First-principles data

Calculations on the ligand transfer O* + POCl3 → O-POCl2* + Cl*, which hands Cl to a top Si atom (originally bonded to 4 O) on a-SiO2 with free OH at 1.4 per nm² (1.45 nm² cell) with ωB97M-V//r²SCAN+rVV10 (remark: not checked against measurements; one patch of a glass that a learned potential made; the site is in a strained three-membered ring; the surface is metastable, as it has a lower form) yield an E_ads before reaction (negative = bound) of -0.89 eV and a ΔE from the separated reactants to the product of -2.08 eV. With ωB97M-V//r²SCAN+rVV10, we obtain for the ligand transfer F* + BBr3 → Br* + BFBr2, which hands Br to a top Hf atom (originally bonded to 6 F) on amorphous-phase HfF4 (1.39 nm² cell) (remark: r2SCAN+rVV10 missed its lab check on barriers; a more strongly bound state lies off this path; one site of one small amorphous model) an effective barrier including desorption, defined as the largest rise from any state to a later state of 0.30 eV. Calculations on Mg on Si's site next to P on Si's site in β-Si3N4 [P63/m] (charge 0, spin 1/2, about C1 symmetry, nucleus: N with 2 Si at 1.74 Å and 1 Mg at 2.00 Å, with the most spin) with DD-PBE0 on HSE06 geometries yield a ¹⁴N Fermi contact hyperfine constant of 23.5 MHz, an axial part b of the ¹⁴N hyperfine interaction (A∥ = a_iso + 2b) of 36.1 MHz, a CQ(¹⁴N) of 5.05 MHz and a net unpaired spin inside the atomic Voronoi polyhedron of 0.749 electrons. With HSE06 hybrid DFT, we obtain for iron replacing gallium (Fe_Ga) in beta-Ga2O3 [C2/m, #12] (charge -1, spin 2, on the Ga site with 6 O at a mean 2.00 Å, about Cs symmetry, nucleus: O with 2 Ga at 1.81 Å and 1 Fe at 2.01 Å, 2.01 Å from the atom with the most spin) a Fermi contact hyperfine coupling a_iso of ¹⁷O of -13.4 MHz, a ¹⁷O anisotropic hfi parameter (A∥ − a)/2 of -1.19 MHz, a CQ(¹⁷O) of 5.90 MHz, an electric field gradient asymmetry parameter of 0.44, a net unpaired spin inside the atomic Voronoi polyhedron of 0.058 electrons and a s-projected spin magnetization within the atom's PAW sphere of 0.006 electrons. Calculations on gaseous GaCp3 (name: tris(cyclopentadienyl)gallium) with PBE0-D3(BJ)//ωB97X-D3(BJ) (remark: not checked against measurements) yield a vertical IE of 7.74 eV, an adiabatic ionisation energy to the rearranged cation of 7.41 eV, an adiabatic electron affinity of 0.85 eV and a negative-ion vertical detachment energy of 1.79 eV. With r²SCAN-D4//ωB97X-D3(BJ), we obtain for the gas-phase ion-pair formation e⁻ + MnCp(CO)(SMe2) → MnCp(SMe2)⁻ (as loosely held pieces) + CO⁺ + e⁻ (remark: not checked against measurements) a thermochemical threshold at 0 K of 15.43 eV. With rev-vdW-DF2, we obtain for SiH3 adsorbed on Ir(211) precovered with 12.8 F per nm² (1.09 nm² cell) (remark: the layer rearranges into a higher form than its reference, and a lower one may exist; a pose with a barely broken bond is lower; an adsorbed state may be short-lived) a minimum adsorbate–surface Si–Ir distance of 2.30 Å, a minimum adsorbate–surface H–Ir distance of 1.66 Å and a longest intra-adsorbate Si-H bond length of 1.83 Å. Calculations on an O atom (bonded to 2 Ga and 1 Zn at 1.80 to 1.94 Å) in non-crystalline In–Ga–Zn oxide with [In]:[Ga]:[Zn] = 1:4:1 (defect-free, quenched sample 6) with HSE06 on r²SCAN geometries (remark: such values missed their lab check; a learned potential made the glass) yield a C_Q(¹⁷O) of 4.55 MHz.